Calculated properties

formula	system	theory	remark	result
interstitial chlorine in amorphous indium zinc oxide (In:Zn = 1:1)	E_F at the CBM, referenced to ½Cl₂	HSE06	a learned potential made the glass; not checked against measurements	root-mean-square deviation of the formation energy from its site average, charge -1 0.34 eV
F interstitial in 1:4:1 (In:Ga:Zn) amorphous In-Ga-Zn oxide	E_F at the CBM, referenced to ½F₂	HSE06	a learned potential made the glass; not checked against measurements	root-mean-square deviation of the formation energy from its site average, charge -1 0.32 eV
Cl interstitial in 2:3:1 (In:Ga:Zn) amorphous In-Ga-Zn oxide	E_F at the CBM, referenced to ½Cl₂	DD-PBE0	a learned potential made the glass; not checked against measurements	root-mean-square deviation of the formation energy from its site average, charge -1 0.48 eV
chlorine incorporated in place of oxygen in an amorphous oxide of In, Ga and Zn in the atomic ratio 1:3:2	E_F = E_CBM, μ referenced to ½Cl₂ and ½O₂	r2SCAN	a learned potential made the glass; not checked against measurements; some of its traps are shallow in r2SCAN, and may ionise in a larger cell	root-mean-square deviation of the formation energy from its site average, charge -1 0.52 eV
interstitial oxygen in amorphous indium zinc oxide (In:Zn = 5:1)	E_F at the CBM, referenced to ½O₂	HSE06	a learned potential made the glass; not checked against measurements, and a related check on crystals missed	root-mean-square deviation of the formation energy from its site average, charge 0 0.21 eV; root-mean-square deviation of the formation energy from its site average, charge -2 0.29 eV
oxygen vacancy point defect in non-crystalline In₂O₃	E_F at the CBM, referenced to ½O₂	DD-PBE0	a learned potential made the glass; not checked against measurements	root-mean-square deviation of the formation energy from its site average, charge +2 0.63 eV
an O vacancy holding one H in amorphous InGaZnO4 (cooled at 270 K/ps)	Fermi level at the conduction band minimum, against ½O2 and ½H2	HISS	a learned potential made the glass; not checked against measurements	root-mean-square deviation of the formation energy from its site average, charge +1 0.48 eV
fluorine incorporated in place of oxygen in an amorphous oxide of In, Ga and Zn in the atomic ratio 1:1:2	E_F = E_CBM, μ referenced to ½F₂ and ½O₂	HSE06 (relaxed in HSE06)	a learned potential made the glass; not checked against measurements	root-mean-square deviation of the formation energy from its site average, charge +1 0.26 eV
interstitial H in amorphous In-Ga oxide (In:Ga = 1:5)	Fermi level at the conduction band minimum, against ½H2	DD-PBE0	a learned potential made the glass; not checked against measurements	root-mean-square deviation of the formation energy from its site average, charge +1 0.30 eV; RMS deviation of the formation energy from its site average (q = -1, q = -1 limited to hydride configurations) 0.27 eV
fluorine substituting for oxygen in amorphous indium gallium oxide with In:Ga = 3:1	E_F = E_CBM, μ referenced to ½F₂ and ½O₂	DD-PBE0	a learned potential made the glass; not checked against measurements; some sites trap no further electrons; some of its traps are shallow in r2SCAN, and may ionise in a larger cell	root-mean-square deviation of the formation energy from its site average, charge -1 0.70 eV
substitutional hydrogen on an oxygen site, H_O, in amorphous indium tin zinc oxide (In:Sn:Zn = 3:1:2)	E_F = E_CBM, μ referenced to ½O₂ and ½H₂	DD-PBE0	a learned potential made the glass; not checked against measurements	root-mean-square deviation of the formation energy from its site average, charge +1 0.32 eV
chlorine incorporated in place of oxygen in an amorphous oxide of In, Ga and Zn in the atomic ratio 1:1:4	E_F = E_CBM, μ referenced to ½Cl₂ and ½O₂	HSE06	a learned potential made the glass; not checked against measurements; some of its traps are shallow in r2SCAN, and may ionise in a larger cell	root-mean-square deviation of the formation energy from its site average, charge -1 0.61 eV
H interstitial in 3:1:1 (In:Ga:Zn) amorphous In-Ga-Zn oxide	E_F at the CBM, referenced to ½H₂	HSE06	a learned potential made the glass; not checked against measurements; some of its traps are shallow in r2SCAN, and may ionise in a larger cell	root-mean-square deviation of the formation energy from its site average, charge -1 0.34 eV
H interstitial in 1:3:6 (In:Ga:Zn) amorphous In-Ga-Zn oxide	E_F at the CBM, referenced to ½H₂	DD-PBE0	a learned potential made the glass; not checked against measurements; some of its traps are shallow in r2SCAN, and may ionise in a larger cell	root-mean-square deviation of the formation energy from its site average, charge -1 0.44 eV
interstitial H in amorphous In-Ga-Zn oxide (In:Ga:Zn = 5:1:3)	Fermi level at the conduction band minimum, against ½H2	r2SCAN	a learned potential made the glass; not checked against measurements; some of its traps are shallow in r2SCAN, and may ionise in a larger cell	root-mean-square deviation of the formation energy from its site average, charge -1 0.33 eV
interstitial fluorine in amorphous indium gallium oxide (In:Ga = 2:1)	E_F at the CBM, referenced to ½F₂	r2SCAN	a learned potential made the glass; not checked against measurements	root-mean-square deviation of the formation energy from its site average, charge -1 0.25 eV
an O vacancy holding two H in amorphous In-Ga-Zn oxide (In:Ga:Zn = 3:2:1)	Fermi level at the conduction band minimum, against ½O2 and ½H2	HISS	a learned potential made the glass; not checked against measurements	root-mean-square deviation of the formation energy from its site average, charge +2 0.40 eV; root-mean-square deviation of the formation energy from its site average, charge 0 0.44 eV
substitutional hydrogen on an oxygen site, H_O, in amorphous indium gallium zinc oxide (In:Ga:Zn = 5:1:6)	E_F = E_CBM, μ referenced to ½O₂ and ½H₂	r2SCAN	a learned potential made the glass; not checked against measurements; some of its traps are shallow in r2SCAN, and may ionise in a larger cell	root-mean-square deviation of the formation energy from its site average, charge -1 0.64 eV
H_O in a-InZnO (In:Zn = 1:2)	E_F = E_CBM, μ referenced to ½O₂ and ½H₂	HISS	a learned potential made the glass; not checked against measurements; some of its traps are shallow in r2SCAN, and may ionise in a larger cell	root-mean-square deviation of the formation energy from its site average, charge -1 0.55 eV
H_O in a-InZnO (In:Zn = 1:3)	E_F = E_CBM, μ referenced to ½O₂ and ½H₂	DD-PBE0	a learned potential made the glass; not checked against measurements	root-mean-square deviation of the formation energy from its site average, charge +1 0.35 eV
H_O in a-InGaO (In:Ga = 1:2)	E_F = E_CBM, μ referenced to ½O₂ and ½H₂	HISS	a learned potential made the glass; not checked against measurements; some of its traps are shallow in r2SCAN, and may ionise in a larger cell	root-mean-square deviation of the formation energy from its site average, charge -1 0.63 eV
interstitial fluorine in amorphous indium zinc oxide (In:Zn = 2:1)	E_F at the CBM, referenced to ½F₂	HSE06 (relaxed in HSE06)	a learned potential made the glass; not checked against measurements	root-mean-square deviation of the formation energy from its site average, charge -1 0.28 eV
fluorine incorporated in place of oxygen in an amorphous oxide of In, Ga and Zn in the atomic ratio 2:1:3	E_F = E_CBM, μ referenced to ½F₂ and ½O₂	r2SCAN	a learned potential made the glass; not checked against measurements	root-mean-square deviation of the formation energy from its site average, charge +1 0.43 eV
fluorine substituting for oxygen in amorphous indium zinc oxide with In:Zn = 1:5	E_F = E_CBM, μ referenced to ½F₂ and ½O₂	HISS	a learned potential made the glass; not checked against measurements	root-mean-square deviation of the formation energy from its site average, charge +1 0.35 eV
H_O in a-GaZnO (Ga:Zn = 2:1)	E_F = E_CBM, μ referenced to ½O₂ and ½H₂	DD-PBE0	a learned potential made the glass; not checked against measurements; some of its traps are shallow in r2SCAN, and may ionise in a larger cell	root-mean-square deviation of the formation energy from its site average, charge -1 0.48 eV
H_O in a-GaZnO (Ga:Zn = 1:2)	E_F = E_CBM, μ referenced to ½O₂ and ½H₂	HSE06 (relaxed in HSE06)	a learned potential made the glass; not checked against measurements	root-mean-square deviation of the formation energy from its site average, charge +1 0.34 eV
a-Ga₂O₃ with interstitial Cl	E_F at the CBM, referenced to ½Cl₂	DD-PBE0	a learned potential made the glass; not checked against measurements	root-mean-square deviation of the formation energy from its site average, charge -1 0.30 eV
chlorine incorporated in place of oxygen in an amorphous oxide of In, Ga and Zn in the atomic ratio 10:1:1	E_F = E_CBM, μ referenced to ½Cl₂ and ½O₂	HSE06	a learned potential made the glass; not checked against measurements; the sites that gave a value needn't be typical; some sites trap no further electrons; some of its traps are shallow in r2SCAN, and may ionise in a larger cell	root-mean-square deviation of the formation energy from its site average, charge -1 0.57 eV
Cl on O's site in amorphous In-Ga-Zn oxide (In:Ga:Zn = 4:1:1)	Fermi level at the conduction band minimum, against ½Cl2 and ½O2	DD-PBE0	a learned potential made the glass; not checked against measurements; some sites trap no further electrons	root-mean-square deviation of the formation energy from its site average, charge +1 0.45 eV
interstitial H in amorphous In-Ga-Zn oxide (In:Ga:Zn = 2:1:1)	Fermi level at the conduction band minimum, against ½H2	DD-PBE0	a learned potential made the glass; not checked against measurements; some of its traps are shallow in r2SCAN, and may ionise in a larger cell	root-mean-square deviation of the formation energy from its site average, charge -1 0.45 eV
F interstitial in 2:2:1 (In:Ga:Zn) amorphous In-Ga-Zn oxide	E_F at the CBM, referenced to ½F₂	HSE06	a learned potential made the glass; not checked against measurements	root-mean-square deviation of the formation energy from its site average, charge -1 0.35 eV
nitrogen incorporated in place of oxygen in an amorphous oxide of In, Ga and Zn in the atomic ratio 4:2:3	E_F = E_CBM, μ referenced to ½N₂ and ½O₂	r2SCAN	a learned potential made the glass; not checked against measurements, and a related check on crystals missed; a single hole may be bound too weakly	root-mean-square deviation of the formation energy from its site average, charge 0 0.18 eV